Calculated properties

According to harmonic transition-state theory on r2SCAN+rVV10//rev-vdW-DF2, the reaction N2O* → NO* + N* on Mo(110) precovered with 1.8 CH2CHCHCH2 per nm² (1.12 nm² cell) (remark: the same calculation in rev-vdW-DF2 missed its lab check on clean surfaces' barriers; the layer has a lower arrangement that the search missed; the layer rearranges into a higher form than its reference, and a lower one may exist) has a base-10 logarithm of the reaction probability per incident gas molecule at 300 °C, if not blocked by the layer of 0.0.